{"formula": "PbNbO3", "sg": "I4/m", "xc": "SevenNet-l3i5 (machine-learned potential)", "remark": "doubtful: it relaxed to a cell whose proportions differ from the given one's by over 8%", "elastic constant C11 [GPa]": 19.71, "elastic constant C12 [GPa]": 16.89, "elastic constant C13 [GPa]": 18.35, "elastic constant C33 [GPa]": 96.67, "elastic constant C44 [GPa]": 17.07}
{"formula": "cubic indium metal", "sg": "Fm-3m", "xc": "SevenNet-l3i5 (machine-learned potential)", "elastic constant C11 [GPa]": 29.82, "elastic constant C12 [GPa]": 32.79, "elastic constant C44 [GPa]": -0.84}
{"formula": "tetragonal TiCoAl2", "sg": "I4/mmm", "xc": "EAM (force field)", "remark": "doubtful: it relaxed to a cell whose proportions differ from the given one's by over 8%", "elastic constant C11 [GPa]": 156.6, "elastic constant C12 [GPa]": 17.48, "elastic constant C13 [GPa]": 79.10, "elastic constant C33 [GPa]": 180.9, "elastic constant C44 [GPa]": 38.08}
{"formula": "fcc platinum", "measured": "C11 = 346.7 GPa (single crystal, 300 K), C12 = 251 GPa (fcc), C44 = 76.5 GPa (single crystal, 300 K)", "xc": "GFN1-xTB (tight binding)", "elastic constant C11 [GPa]": 196.9, "elastic constant C12 [GPa]": 189.0, "elastic constant C44 [GPa]": -15.84}
{"formula": "tetragonal NaZn2In2", "sg": "I4/mmm", "xc": "PET-OMat-S (machine-learned potential)", "elastic constant C11 [GPa]": 29.78, "elastic constant C12 [GPa]": 38.66, "elastic constant C13 [GPa]": 24.05, "elastic constant C33 [GPa]": 66.07, "elastic constant C44 [GPa]": 12.00}
{"formula": "tetragonal AgAuO", "sg": "P4/mmm", "xc": "SevenNet-0 (machine-learned potential)", "elastic constant C11 [GPa]": 90.82, "elastic constant C12 [GPa]": 90.68, "elastic constant C13 [GPa]": -7.41, "elastic constant C33 [GPa]": 253.8, "elastic constant C44 [GPa]": 5.59}
{"formula": "trigonal yttrium orthoscandate", "sg": "P3m1", "xc": "PBEsol", "remark": "doubtful: the cell is unstable against strain in DFT", "elastic constant C11 [GPa]": 261.5, "elastic constant C12 [GPa]": 163.5, "elastic constant C13 [GPa]": 105.1, "elastic constant C33 [GPa]": 178.7, "elastic constant C44 [GPa]": 84.88}
{"formula": "trigonal tricadmium diphosphide", "sg": "P-3m1", "xc": "PET-MAD-S 1.6 (machine-learned potential)", "elastic constant C11 [GPa]": 84.39, "elastic constant C12 [GPa]": 74.33, "elastic constant C13 [GPa]": 43.11, "elastic constant C33 [GPa]": 95.08, "elastic constant C44 [GPa]": 0.54}
{"formula": "tetragonal AlTi2VO8", "sg": "I-4", "xc": "PET-MAD-S 1.6 (machine-learned potential)", "elastic constant C11 [GPa]": 431.4, "elastic constant C12 [GPa]": 176.1, "elastic constant C13 [GPa]": 104.4, "elastic constant C33 [GPa]": 197.8, "elastic constant C44 [GPa]": -32.65}
{"formula": "rhombohedral LuAgNF", "sg": "R3m", "xc": "PET-MAD-S 1.6+D3(BJ) (machine-learned potential)", "elastic constant C11 [GPa]": 194.4, "elastic constant C12 [GPa]": 68.03, "elastic constant C13 [GPa]": 45.37, "elastic constant C33 [GPa]": 74.44, "elastic constant C44 [GPa]": -3.62}
{"formula": "rhombohedral PbZnSSe", "sg": "R3m", "xc": "PBEsol", "remark": "doubtful: the cell is unstable against strain in DFT", "elastic constant C11 [GPa]": 69.24, "elastic constant C12 [GPa]": 55.32, "elastic constant C13 [GPa]": 17.60, "elastic constant C33 [GPa]": 22.17, "elastic constant C44 [GPa]": -3.28}
{"formula": "tetragonal platinum dialuminide", "sg": "I4/mmm", "case": "keeping the CoAl2 lattice", "xc": "PET-OMat-S (machine-learned potential)", "elastic constant C11 [GPa]": 267.5, "elastic constant C12 [GPa]": 289.6, "elastic constant C13 [GPa]": 300.7, "elastic constant C33 [GPa]": 188.5, "elastic constant C44 [GPa]": 125.4}
{"formula": "cubic dilithium oxide", "sg": "Pn-3m", "xc": "LDA+U", "remark": "doubtful: the cell is unstable against strain in DFT", "elastic constant C11 [GPa]": 50.74, "elastic constant C12 [GPa]": 62.14, "elastic constant C44 [GPa]": 33.36}
{"formula": "WRhCd2", "sg": "Fm-3m", "case": "on the lattice of MnRhCd2", "xc": "MACE-MPA-0 (machine-learned potential)", "elastic constant C11 [GPa]": 144.9, "elastic constant C12 [GPa]": 150.4, "elastic constant C44 [GPa]": 115.0}
{"formula": "cubic cobalt monogermanide", "sg": "Pm-3m", "case": "keeping the RuGe lattice", "xc": "PET-OMat-S (machine-learned potential)", "elastic constant C11 [GPa]": 143.4, "elastic constant C12 [GPa]": 77.34, "elastic constant C44 [GPa]": -0.66}
{"formula": "β-titanium", "xc": "CHGNet 0.3.0 (machine-learned potential)", "remark": "doubtful: the cell is unstable against strain in DFT", "elastic constant C11 [GPa]": 65.72, "elastic constant C12 [GPa]": 73.64, "elastic constant C44 [GPa]": 16.12}